Calculated properties

Compound  System  Method  Remark  E_B(Zn 2p) − ⟨E_B(Zn 2p, defect-free film)⟩ [eV]
amorphous 4:1:1 indium-gallium-zinc oxide  Zn atom (neighbours O at 1.91, 2.02, 2.09, 2.10 and 2.37 Å; nearest metal In at 2.99 Å), defect-free, quenched sample 5  HSE06 ΔSCF on r2SCAN geometries  not checked against measurements; a learned potential made the glass  -0.20
amorphous indium zinc oxide with an atomic In:Zn ratio of 1:2  Zn atom (neighbours O at 1.87, 1.88 and 1.93 Å; nearest metal Zn at 2.88 Å; 2.32 Å from the defect) at an O vacancy (charge +2; the missing O was bonded to 4 Zn; nearest metals Zn at 2.0 Å, Zn at 2.1 Å, Zn at 2.3 Å, Zn at 2.5 Å and Zn at 3.5 Å)  r2SCAN ΔSCF  not checked against measurements; a learned potential made the glass; includes a lasting rearrangement of the glass; without the cell's charged background, about 0.2 eV higher per unit of positive charge  0.86
amorphous gallium zinc oxide with an atomic Ga:Zn ratio of 1:2  Zn atom (neighbours O at 1.79, 1.84 and 1.98 Å; nearest metal Zn at 2.79 Å; 2.36 Å from the defect) at an O vacancy (charge +2; the missing O was bonded to 4 Zn; nearest metals Zn at 2.4 Å, Zn at 2.5 Å, Zn at 2.7 Å, Zn at 2.8 Å and Zn at 3.2 Å)  r2SCAN ΔSCF  not checked against measurements; a learned potential made the glass; without the cell's charged background, about 0.2 eV higher per unit of positive charge  0.89
amorphous indium zinc oxide with an atomic In:Zn ratio of 1:3  Zn atom (neighbours O at 1.95, 1.99 and 2.07 Å; H at 1.62 Å; nearest metal Zn at 2.74 Å; 1.62 Å from the defect) at an O vacancy with one H 3.2 Å away (charge -1; as H on metal; the missing O was bonded to 4 Zn; the metals nearest to the vacant site are Zn at 1.5 Å, Zn at 1.6 Å, Zn at 2.0 Å, Zn at 2.7 Å and Zn at 3.2 Å)  r2SCAN ΔSCF  not checked against measurements; a learned potential made the glass; it may ionize in a larger cell; metals trap two of the electrons, and in HSE06 such forms are almost never as stable as charge +1; without the cell's charged background, about 0.2 eV higher per unit of positive charge  0.19
amorphous 1:3:6 indium-gallium-zinc oxide  Zn atom (with a share of the trapped electrons; neighbours O at 1.92, 2.01 and 2.16 Å; nearest metal Zn at 2.43 Å; 1.52 Å from the defect) at an O vacancy (charge 0; the missing O was bonded to 1 Ga and 3 Zn; nearest metals Zn at 1.5 Å, Ga at 2.2 Å, Zn at 2.4 Å, Zn at 2.6 Å and Ga at 3.1 Å)  HSE06 ΔSCF on r2SCAN geometries  not checked against measurements; a learned potential made the glass; it may ionize in a larger cell  -0.72
amorphous gallium zinc oxide with an atomic Ga:Zn ratio of 1:1  Zn atom (with a share of the trapped electrons; neighbours O at 1.94 and 1.99 Å; nearest metal Zn at 2.38 Å; 1.77 Å from the defect) at an O vacancy (charge 0; the missing O was bonded to 4 Zn; nearest metals Zn at 1.8 Å, Zn at 1.8 Å, Zn at 1.9 Å, Zn at 3.0 Å and Ga at 3.3 Å)  r2SCAN ΔSCF  not checked against measurements; a learned potential made the glass  0.31
amorphous indium zinc oxide with an atomic In:Zn ratio of 1:5  Zn atom (with a share of the trapped electrons; neighbours O at 2.01, 2.01 and 2.04 Å; nearest metal Zn at 2.60 Å; 1.99 Å from the defect) at an O vacancy (charge 0; the missing O was bonded to 1 In and 3 Zn; nearest metals Zn at 1.7 Å, Zn at 1.9 Å, Zn at 2.0 Å, In at 2.6 Å and Zn at 3.1 Å)  HSE06 ΔSCF on r2SCAN geometries  not checked against measurements; a learned potential made the glass; it may ionize in a larger cell  -0.56
low-density a-InGaZnO4 (ρ = 4.75 g/cm³)  Zn atom (neighbours O at 1.86, 1.93 and 1.96 Å; nearest metal In at 2.98 Å; 3.28 Å from the defect) at interstitial H (charge +1; as a hydroxyl; nearest metals Ga at 2.4 Å, Zn at 2.6 Å, In at 2.7 Å, Ga at 3.2 Å and Zn at 3.3 Å)  r2SCAN ΔSCF  not checked against measurements; a learned potential made the glass; includes a lasting rearrangement of the glass; without the cell's charged background, about 0.2 eV higher per unit of positive charge  0.56